Computed values

lanthanum and niobium co-doped Hf₀.₅Zr₀.₅O₂, monoclinic P21/c polymorph, 12.5% and 12.5% of cation sites respectively, unstressed, disorder represented by a single Hf₁₂Zr₁₂La₄Nb₄O₆₄ quasirandom cell
functional: r2SCAN+rVV10
remark: the monoclinic phase is strongly distorted
density ρ: 7.458 g cm⁻³
effective IR-active phonon frequency: 300 cm⁻¹

ZrSi2 [Cmcm], randomly placed Zr atoms on Si sites, 2.9 per 100 lattice sites, or 4% of the Si sites
functional: PBEsol
remark: many defects may have changed form on relaxing
density ρ: 5.09 g cm⁻³
volume dilatation referred to a perfect lattice of as many sites (uncertain by no less than 0.5 percentage points): 1.9 %

vacancy-compensated Sr-doped Pca2₁ Hf₀.₅Zr₀.₅O₂, Sr on 3.12% of cation sites and vacancies on 1.56% of O sites, (111) film, equibiaxial strain -1%, one SQS realization, cell contents Zr₁₆Hf₁₅SrO₆₃
functional: r2SCAN+rVV10
density ρ: 8.135 g cm⁻³
effective IR-active phonon frequency: 310 cm⁻¹

vacancy-compensated Gd-doped Pca2₁ HfO₂, Gd on 6.25% of cation sites and vacancies on 1.56% of O sites, (111) film, equibiaxial strain 0%, one SQS realization, cell contents Hf₃₀Gd₂O₆₃
functional: r2SCAN+rVV10
density ρ: 10.318 g cm⁻³
effective IR-active phonon frequency: 302 cm⁻¹

beryllium-doped tetragonal Hf₀.₅Zr₀.₅O₂ (space group P42/nmc) with Be on 3.12% of its cation sites and compensating vacancies on 1.56% of its O sites, epitaxially strained to the (111) plane of the polar phase at -2% biaxial strain, in its own lowest-energy orientation, single Zr₁₆Hf₁₅BeO₆₃ SQS
functional: r2SCAN+rVV10
remark: the tetragonal cell is distorted, and is tetragonal only on average
density ρ: 8.019 g cm⁻³
effective IR-active phonon frequency: 248 cm⁻¹

wurtzite GaN co-doped with Zn (12.5% of cation sites) and W (4.17% of cation sites), unstressed, disorder represented by a single Ga₄₀Zn₆W₂N₄₈ quasirandom cell
functional: r2SCAN+rVV10
density ρ: 6.334 g cm⁻³
effective frequency of polar phonons polarized perpendicular to c: 513 cm⁻¹
effective polar phonon frequency parallel to c: 476 cm⁻¹

wurtzite-structure Ga₀.₇₅Sc₀.₂₅N with 8.33% of its cation sites occupied by Al, unstressed, disorder represented by a single Ga₃₂Sc₁₂Al₄N₄₈ quasirandom cell
functional: r2SCAN+rVV10
density ρ: 5.156 g cm⁻³
effective frequency of polar phonons polarized perpendicular to c: 552 cm⁻¹
effective polar phonon frequency parallel to c: 485 cm⁻¹

tetragonal (P42/nmc) ZrO₂ doped with 6.25 at.% Ce (cation basis), epitaxially strained to the (001) plane of the polar phase at +2% biaxial strain, in its own lowest-energy orientation, single Zr₃₀Ce₂O₆₄ SQS
functional: r2SCAN+rVV10
remark: the tetragonal cell is distorted, and is tetragonal only on average
density ρ: 5.876 g cm⁻³
effective IR-active phonon frequency: 340 cm⁻¹

polar orthorhombic Hf₀.₅Zr₀.₅O₂ with Sn substituting for 6.25% of the cations, (111) film, equibiaxial strain 0%, one SQS realization, cell contents Hf₁₅Zr₁₅Sn₂O₆₄
functional: r2SCAN+rVV10
density ρ: 8.223 g cm⁻³
effective IR-active phonon frequency: 308 cm⁻¹

monoclinic (P21/c) Hf0.5Zr0.5O2 with uncompensated vacancies on 3.12% of the O sites, clamped to the polar phase's (111) plane at +2% biaxial strain, in its own lowest orientation, one quasi-random Hf16Zr16O62 cell
functional: r2SCAN+rVV10
density ρ: 8.241 g cm⁻³
effective IR-active phonon frequency: 343 cm⁻¹

monoclinic (P21/c) ZrO₂ with Ta on 3.12% of cation sites and N on 1.56% of anion sites, unstressed, disorder represented by a single Zr₃₁TaO₆₃N quasirandom cell
functional: r2SCAN+rVV10
density ρ: 5.981 g cm⁻³
effective IR-active phonon frequency: 349 cm⁻¹

vacancy-compensated Be-doped Pca2₁ Hf₀.₅Zr₀.₅O₂, Be on 6.25% of cation sites and vacancies on 3.12% of O sites, unstressed, disorder represented by a single Hf₁₅Zr₁₅Be₂O₆₂ quasirandom cell
functional: r2SCAN+rVV10
density ρ: 7.827 g cm⁻³
effective IR-active phonon frequency: 298 cm⁻¹

wurtzite ZnO with Mn on 8.33% of the cation sites, stress-free, one quasi-random Zn44Mn4O48 cell
functional: r2SCAN+rVV10
density ρ: 5.656 g cm⁻³

vacancy-compensated La-doped Pca2₁ HfO₂, La on 6.25% of cation sites and vacancies on 1.56% of O sites, (001) film, equibiaxial strain +3%, one SQS realization, cell contents Hf₃₀La₂O₆₃
functional: r2SCAN+rVV10
density ρ: 9.763 g cm⁻³
effective IR-active phonon frequency: 258 cm⁻¹

wurtzite Al₀.₇₅Sc₀.₂₅N in which Si replaces 2.08% of the cations and C replaces 2.08% of the anions, unstressed, disorder represented by a single Al₃₅Sc₁₂SiCN₄₇ quasirandom cell
functional: r2SCAN+rVV10
density ρ: 3.365 g cm⁻³
effective frequency of polar phonons polarized perpendicular to c: 627 cm⁻¹
effective polar phonon frequency parallel to c: 516 cm⁻¹

Mo₃₀Si₄₅N₂₅ (amorphous), amorphized by a melt-quench cycle
functional: PBEsol
remark: a learned potential made the glass
density (ρ): 5.65 g cm⁻³

Mg-doped monoclinic Hf₀.₅Zr₀.₅O₂ (P21/c) with Mg on 6.25% of cation sites and charge-compensating vacancies on 3.12% of O sites, unstressed, disorder represented by a single Hf₁₅Zr₁₅Mg₂O₆₂ quasirandom cell
functional: r2SCAN+rVV10
density ρ: 7.642 g cm⁻³
effective IR-active phonon frequency: 348 cm⁻¹

Ru2Al3 [I4/mmm], antisite disorder, long-range order parameter 0.50, where 1 is ordered and 0 random
functional: PBEsol
remark: a cell changed shape, which a film might not allow
density ρ: 6.73 g cm⁻³
volume dilatation referred to a perfect lattice of as many sites (uncertain by no less than 0.5 percentage points): 3.6 %

CoSi₂ (cobalt disilicide) [Fm3̄m, No. 225], randomly distributed H interstitials, c = 12.1/100 per lattice site
functional: PBEsol
remark: not fully relaxed
density ρ: 5.00 g cm⁻³
volume dilatation referred to a perfect lattice of as many sites (uncertain by no less than 0.5 percentage points): 2.2 %

solid Cu(C7H10)(tfac) (C7H10 has SMILES C=C(C)C#CCC), molecular solid, P1̄, 2 f.u. per primitive cell
functional: rev-vdW-DF2
density ρ: 1.621 g cm⁻³
lowest zone-centre optical phonon wavenumber: 13 cm⁻¹

wurtzite GaN with O on 12.5% of the anion sites and compensating vacancies on 4.17% of the cation sites, stress-free, Ga46N42O6 cell
functional: r2SCAN+rVV10
density ρ: 5.971 g cm⁻³
effective frequency of polar phonons polarized perpendicular to c: 543 cm⁻¹
effective polar phonon frequency parallel to c: 509 cm⁻¹

wurtzite GaN with Zn on 12.5% of the cation sites and Hf on 12.5% of the cation sites, stress-free, one quasi-random Ga36Zn6Hf6N48 cell
functional: r2SCAN+rVV10
density ρ: 6.794 g cm⁻³
effective frequency of polar phonons polarized perpendicular to c: 527 cm⁻¹
effective polar phonon frequency parallel to c: 456 cm⁻¹

wurtzite-structure AlN with 41.7% of its cation sites occupied by Sc, unstressed, disorder represented by a single Al₂₈Sc₂₀N₄₈ quasirandom cell
functional: r2SCAN+rVV10
density ρ: 3.414 g cm⁻³
effective frequency of polar phonons polarized perpendicular to c: 603 cm⁻¹
effective polar phonon frequency parallel to c: 467 cm⁻¹

Al3Li [Pm-3m], antisite disorder, long-range order parameter 0.74, where 1 is ordered and 0 random
functional: PBEsol
density ρ: 2.26 g cm⁻³
volume dilatation referred to a perfect lattice of as many sites (uncertain by no less than 0.5 percentage points): 1.0 %